Simulation summary

gas-phase dissociation AlMe2(NMe2) → AlMe(NMe2) + CH3 by ωB97M-V//ωB97X-D3(BJ) (remark: not checked against measurements) => bond dissociation energy (BDE) at 0 K 3.70 eV
the gas-phase dissociation GeF4(OMe2) → GeF3(OMe2) + F by ωB97M-V//ωB97X-D3(BJ) (remark: not checked against measurements) => bond dissociation energy (BDE) at 0 K 5.19 eV
the gas-phase dissociation Cu(acac)(N2) → Cu(N2) + acac, acac: acetylacetonato by r2SCAN-D4//ωB97X-D3(BJ) (remark: not checked against measurements; a ligand is only loosely held, with no true bond) => bond dissociation energy (BDE) at 0 K 4.61 eV
gas-phase dissociation ZnCl(OiPr) → ZnCl + OiPr by CCSD(T)//ωB97X-D3(BJ) (remark: not checked against measurements) => bond dissociation energy (BDE) at 0 K 3.88 eV
the gas-phase dissociation ReOCl → ReCl + O by ωB97M-V//ωB97X-D3(BJ) (remark: not checked against measurements; a ground state's spin is unsure) => bond dissociation energy (BDE) at 0 K 6.39 eV
the gas-phase dissociation B(OEt)2 → B(OEt) + OEt by ωB97M-V//ωB97X-D3(BJ) (remark: not checked against measurements; a structure keeps a stray imaginary mode) => bond dissociation energy (BDE) at 0 K 3.40 eV
gas-phase dissociation Se(OH)(OEt) → Se(OEt) + OH by B2GP-PLYP-D3(BJ)//ωB97X-D3(BJ) (remark: not checked against measurements) => bond dissociation energy (BDE) at 0 K 2.80 eV
splitting of a free V(CF3)Cl3 molecule into neutral V(CF3)Cl2 and Cl fragments by B2GP-PLYP-D3(BJ)//ωB97X-D3(BJ) (remark: not checked against measurements) => bond dissociation energy (BDE) at 0 K 3.56 eV
gas-phase dissociation AuMe(CO) → AuMe + CO by B2GP-PLYP-D3(BJ)//ωB97X-D3(BJ) (remark: not checked against measurements) => bond dissociation energy (BDE) at 0 K 1.49 eV
bond scission in a free ZnH(NH2) molecule to form ZnH and NH2 by B2GP-PLYP-D3(BJ)//ωB97X-D3(BJ) (remark: not checked against measurements) => bond dissociation energy (BDE) at 0 K 3.60 eV
splitting of a free TaOBr2 molecule into neutral TaOBr and Br fragments by B2GP-PLYP-D3(BJ)//ωB97X-D3(BJ) (remark: not checked against measurements; a ground state's spin is unsure) => bond dissociation energy (BDE) at 0 K 4.67 eV
gas-phase dissociation CoCp(CO)(PH3) → CoCp(CO) + PH3 by ωB97M-V//ωB97X-D3(BJ) (remark: not checked against measurements; the double hybrid and the other functionals disagree) => bond dissociation energy (BDE) at 0 K 0.71 eV
gas-phase dissociation MoPhF5 → MoF5 + Ph by ωB97M-V//ωB97X-D3(BJ) (remark: not checked against measurements) => bond dissociation energy (BDE) at 0 K 1.32 eV
splitting of a free SiHBr2 molecule into neutral SiHBr and Br fragments by CCSD(T)//ωB97X-D3(BJ) (remark: not checked against measurements) => bond dissociation energy (BDE) at 0 K 2.56 eV
gas-phase dissociation InMe2(acac) → InMe2 + acac, acac: acetylacetonato by B2GP-PLYP-D3(BJ)//ωB97X-D3(BJ) (remark: not checked against measurements) => bond dissociation energy (BDE) at 0 K 4.24 eV
the gas-phase dissociation CClBrI → CBrI + Cl by B2GP-PLYP-D3(BJ)//ωB97X-D3(BJ) (remark: not checked against measurements) => bond dissociation energy (BDE) at 0 K 3.06 eV